{"compound": "VAu", "space_group": "P21/m, No. 11", "method": "PBEsol+D3(BJ)-ATM", "volume per atom [Å3/atom]": 15}
{"compound": "CaRuO3(001) surface", "space_group": "Pnma, No. 62", "system": "10.6 Å thick", "method": "HSEsol", "remark": "doubtful: it includes the strain energy of another functional's geometry", "surface formation energy [J/m²]": 1.5}